Simulation summary

Q: What does optB86b-vdW give for monoclinic Ta₃SbS₄Cl₂ (space group C2/m, no. 12)?
A: The mass density is 6.95 g/cm^3, the E_compound − E_competing phases is 42 meV/atom and the N(EF) is 0.03 per eV per atom.